DFT results

Task: estimate the r2SCAN result for Pd5SnTe2 in I4/mmm, No. 139.
Answer: width of the energy window where the principal components of Re ε differ in sign 0.00 eV, chroma C* 1, L* 83, a* (redness/greenness) -1, color coordinate b* 0.0 and lowest of the three principal plasma energies 1.73 eV

Task: estimate the r2SCAN result for BiSc3Te2 in Immm.
Answer: width of the energy window where the principal components of Re ε differ in sign 0.00 eV, chroma C* 6, L* 62.6, a* (redness/greenness) 1, color coordinate b* -6 and lowest of the three principal plasma energies 3.90 eV

Q: What does r2SCAN give for V6MoMn in R-3m?
A: The width of the energy window where the principal components of Re ε differ in sign is 0.00 eV, the chroma C* is 2, the L* is 80, the a* (redness/greenness) is 1, the color coordinate b* is 2 and the lowest of the three principal plasma energies is 4.29 eV.

Task: estimate the r2SCAN result for La3RhPd in P21/c, No. 14.
Answer: width of the energy window where the principal components of Re ε differ in sign 0.00 eV, chroma C* 3, L* 75, a* (redness/greenness) 3, color coordinate b* 2 and lowest of the three principal plasma energies 1.68 eV